Computed values

Calculations on Ba2SiTe4 [Ama2] with DFT-LDA (remark: doubtful: it includes the strain energy of another functional's geometry) yield a ΔH_f of -1.0 eV atom⁻¹. Calculations on the (11-20) surface of LaNiCuGa [R3m] (10.5 Å film) with HSE06 hybrid DFT yield an average DOS within approximately ±0.2 eV of the Fermi level of 0.614 states/eV per atom. Calculations on a (110)-oriented surface of Bi2Pd [Fm-3m] (film 9.5 angstroms in thickness) with MGGAC (remark: doubtful) yield an average DOS within approximately ±0.2 eV of the Fermi level of 0.517 states/eV per atom. With r²SCAN+rVV10, we obtain for neutral Cu_i in germanium oxide (GeO2) [Ima2] (in the germanium-rich limit, using a cell of 36 atoms) a formation enthalpy of 2.7 eV. With r²SCAN+rVV10, we obtain for neutral v_Sn (next to 6 Co) in CoCuSn2 [P-6m2] (supercell size: 32 atoms) an average DOS within approximately ±0.4 eV of the Fermi level of 0.671 states/eV per atom. With r2SCAN meta-GGA, we obtain for a (0001)-oriented surface of Co4Ni3 [P63/m] (film 9.9 angstroms in thickness) an average DOS within approximately ±0.2 eV of the Fermi level of 0.894 states/eV per atom and a largest single-site spin moment (m_max) of 2.031 μB. With DFT-LDA, we obtain for neutral Va_S (site 1 of 10) in V3S5 [P1] (supercell size: 32 atoms) an average DOS within approximately ±0.4 eV of the Fermi level of 0.624 states/eV per atom, a spin polarization near the Fermi level of 16.32 %, a total magnetic moment per cell of 4.616 μB and a largest single-site spin moment (m_max) of 2.215 μB. With CAM-B3LYP, we obtain for Br_C in zinc blende silicon carbide (6.25% Br doping) (remark: doubtful: the moment doesn't fit the electron count, so bands are partly filled on this k-mesh) a calculated energy of the lowest unoccupied state relative to the highest occupied state of 0.000 eV, a total magnetic moment per cell of 0.750 μB and a largest single-site spin moment (m_max) of 0.019 μB. With r2SCAN meta-GGA, we obtain for NiAs-type SnCu [P63/mmc] a length of lattice vector a of 4.138 angstrom, a lattice constant c of 5.012 angstrom, a ρ of 8.142 g/cm3, a mean NN distance of 2.602 angstrom and an average bond length from Cu to its 8 closest atoms of 2.650 angstrom. Measurements on SnCu (P63/mmc) find a = 4.198, c = 5.096 Å (NiAs type). Calculations on a sheet of Sn2PtSe6 [P-31m] (2 monolayers) with r²SCAN+rVV10 yield an IP of 6.2 eV. Calculations on a (110)-oriented surface of B1 lead sulphide (film 8.3 angstroms in thickness) with DFT-LDA yield an E_vac − E_CBM of 3.6 eV. In the lab, PbS (Fm-3m) shows an electron affinity of 4.6 eV (300 K). Calculations on a (110)-oriented surface of TaPt [Pmma] (film 8.7 angstroms in thickness) with HSE06 hybrid DFT yield an average DOS within approximately ±0.2 eV of the Fermi level of 0.487 states/eV per atom. Calculations on a (10-10)-oriented surface of Hf2ZrC2N [P-3m1] (film 11.3 angstroms in thickness) with HSE06 hybrid DFT yield an average DOS within approximately ±0.2 eV of the Fermi level of 0.202 states/eV per atom. With optPBE-vdW, we obtain for neutral v_Ta in TaNi6Ga [P4/mmm] (32-atom cell, chemical potentials of the pure elements) (remark: doubtful: it includes the strain energy of another functional's geometry) a formation enthalpy of 3.0 eV. With PET-OMat-S (machine-learned potential), we obtain for a neutral Mg-on-Pd antisite (site 1 of 5) in MgSc3Pd12 [P4/mmm] (32-atom cell, from the pure elements) a formation enthalpy of 0.0 eV. Calculations on Ba2ZnSb2 [Cmc21] with GGA-PBEsol (remark: doubtful: the gap is so narrow that the bands may be inverted) yield a CBM effective mass of 0.36 m0. With r²SCAN+rVV10, we obtain for Ga_Bi (site 2 of 2) in SrBi2O4 [C2/m] (1-in-8 replacement) a length of lattice vector a of 19.02 angstrom, a cell length b of 4.243 angstrom, a lattice constant c of 6.009 angstrom, a mean dopant-site bond length (CN = 4) of 1.898 angstrom and a volume change per atom of -2.729 %. With HSE06 hybrid DFT, we obtain for BiAuF6 [Immm] a calculated energy band gap of 0.0 eV. Calculations on Pb_Si (site 3 of 4) in SnSi7Ge8 [P-4m2] (1-in-14 replacement) with r2SCAN meta-GGA yield an energy of substitution of 0.8 eV. With PET-OMAD-S (machine-learned potential), we obtain for Sc_Ta (site 1 of 3) in Hf3Ta4NbC8 [P2/m] (1-in-8 replacement) an energy of substitution of -0.2 eV. Calculations on Mg3Y2Cu2 [Cmmm] with GGA-PBEsol yield a ΔH_f of -0.2 eV atom⁻¹. With EV93, we obtain for Mg4HgPbSe4Te2 [Cm] (remark: doubtful) a m_h* (harmonic average over directions) of 1.189 m0. Calculations on V3AlN [Cmcm] with HISS yield an average volume per atom of 11 Å³/atom. Calculations on the (001) surface of Nb8Ir [Fmmm] (13.7 Å film) with r²SCAN+SOC (remark: doubtful: it includes the strain energy of another functional's geometry) yield a γ_surf of 2.5 J/m2. With PET-MAD-S 1.6 (machine-learned potential), we obtain for Cd3ZnS3Te [Cm] a softest optical mode frequency at q = 0 (negative if unstable) of 35.77 cm-1. Calculations on a (10-10)-oriented surface of Co3AuSn2 [P-3m1] (film 7.5 angstroms in thickness) with PBEsol+SOC yield an average DOS within approximately ±0.2 eV of the Fermi level of 1.214 states/eV per atom, a largest single-site spin moment (m_max) of 1.724 μB and a maximum magnitude of the site-projected orbital moment of 0.156 μB. Calculations on a neutral Se vacancy (site 1 of 6) in Hf5S2Se6Te2 [P3m1] (45-atom cell) with HSE06+D3(BJ) yield an average DOS within approximately ±0.4 eV of the Fermi level of 0.241 states/eV per atom. With HSE06 hybrid DFT, we obtain for Au2AgIn2 [Pmmn] a calculated energy band gap of 0.0 eV. With GGA-PBEsol, we obtain for Li_Au (11-fold site) in MgAu7Al2 [Fmmm] (1-in-21 replacement) a length of lattice vector a of 6.039 angstrom, a cell length b of 6.006 angstrom, a lattice constant c of 19.38 angstrom, a mean dopant-site bond length (CN = 11) of 2.860 angstrom and a volume change per atom of -0.194 %. With HLE17, we obtain for Ge_As in AsOF [Cc] (1-in-12 replacement) a total magnetic moment per cell of 1.003 μB. With GGA-PBEsol, we obtain for neutral v_B in K3BP2 [C2/c] (24-atom cell, chemical potentials of the pure elements) a formation enthalpy of 1.0 eV. Calculations on a neutral Se vacancy (next to 3 Cd and 1 Pb) in PbCd3Se3Te [Pmm2] (32-atom cell, from the pure elements) with r2SCAN meta-GGA yield a formation enthalpy of 2.6 eV.